[r2SCAN+rVV10] H-terminated diamond(110), neutral Sn atom on C's site, lateral cell area of 1.07 nm² (remark: includes a rearrangement of the surface): mean length of the Sn atom's bonds to the host (in the top atomic layer) = 2.08 Å